First-principles data

K2Pb5Cl12 (space group C2/m)
functional: r²SCAN+rVV10
number of electrons in occupied 3p states per K atom: 6.0
normalized first moment of the occupied K 3p projected density of states about the VBM: -11.54 eV
number of electrons in occupied 6s states per Pb atom: 2.0
normalized first moment of the occupied Pb 6s projected density of states about the VBM: -6.14 eV
number of electrons in occupied 6p states per Pb atom: 1.2
number of electrons in occupied 3p states per Cl atom: 5.5